{"compound": "cubic CrMo₂W", "space_group": "F-43m, no. 216", "system": "Sb atom occupying a Cr lattice site (Sb_Cr), 1 in 8", "method": "r2SCAN meta-GGA", "lattice constant a [Å]": 6.216, "mean distance from the doped site to its 8 nearest neighbours [Å]": 2.780, "change in volume per atom [%]": 1.688}
{"compound": "tetragonal Cu₄AgLa₂Ge₃", "space_group": "P-4m2, no. 115", "method": "r2SCAN meta-GGA", "density of states within about 0.4 eV of the Fermi level [states/eV per atom]": 0.381}
{"compound": "LiCa4B3N6", "space_group": "Im-3m", "system": "Sb substituting for Ca, 12.5% Sb", "method": "DFT (PBEsol)", "remark": "doubtful", "net spin moment of the cell [μB]": 0.110, "largest spin moment on one atom [μB]": 0.020}
{"compound": "BaGeAs", "system": "(11-20) surface slab, about 9 Å thick, with Al for the outermost As", "method": "LDA+SOC", "density of states within about 0.2 eV of the Fermi level [states/eV per atom]": 0.495}
{"compound": "orthorhombic Ir₂Si", "space_group": "Pnma, no. 62", "system": "(001) surface, 7.6 Å film", "method": "HSE06 hybrid DFT", "density of states within about 0.2 eV of the Fermi level [states/eV per atom]": 0.362}
{"compound": "La10ZnAgPb6", "space_group": "P-31m", "method": "HSE06 hybrid DFT", "volume [Å³ per atom]": 33}
{"compound": "orthorhombic Ga₃Pt₄Ba₂Sb", "space_group": "C222, no. 21", "method": "r2SCAN+rVV10", "density of states within about 0.4 eV of the Fermi level [states/eV per atom]": 0.390}
{"compound": "TbTi2Ga4", "space_group": "I4/mmm", "method": "DFT (PBEsol)", "net moment [μB per atom]": 0.8}
{"compound": "CaScSe2", "space_group": "P4/nmm", "system": "neutral Se vacancy (next to 5 Ca and 1 Sc), 32-atom cell, from the pure elements", "method": "HSE06 hybrid DFT", "remark": "doubtful: it includes the strain energy of another functional's geometry", "defect formation energy [eV]": 4.5}
{"compound": "InAlGa4PAs5", "space_group": "Cm", "method": "r2SCAN meta-GGA", "density [g/cm³]": 4.919, "mean distance to the nearest neighbour [Å]": 2.438, "lattice constant a [Å]": 17.59, "lattice constant b [Å]": 4.038, "lattice constant c [Å]": 8.073, "β of the conventional cell [°]": 103.3}
{"compound": "hexagonal InAuZr", "space_group": "P6₃mc, no. 186", "system": "(11-20) surface, 6.9 Å film", "method": "r2SCAN meta-GGA", "work function [eV]": 4.5}
{"compound": "Co3Ge2", "space_group": "R-3m", "system": "(10-11) surface, 16.6 Å film", "method": "r2SCAN meta-GGA", "net moment [μB per atom]": 0.7}
{"compound": "La3Au3Zn8", "space_group": "P-1", "system": "neutral Zn-on-La antisite (17-fold site), 28-atom cell, from the pure elements", "method": "r2SCAN+SOC", "remark": "doubtful: it includes the strain energy of another functional's geometry", "defect formation energy [eV]": 2.7}
{"compound": "hexagonal Mo₃W₂N₅", "space_group": "P-6m2, no. 187", "method": "DFT-LDA", "density of states within about 0.4 eV of the Fermi level [states/eV per atom]": 0.587}
{"compound": "pseudo-scheelite CsO₄I", "system": "(001) surface, 7.2 Å film", "method": "HSE06 hybrid DFT", "theoretical band gap [eV]": 5.0}
{"compound": "orthorhombic Na₂ZnSiSe₄", "space_group": "Fmm2, no. 42", "method": "DFT (PBEsol)", "volume [Å³ per atom]": 26}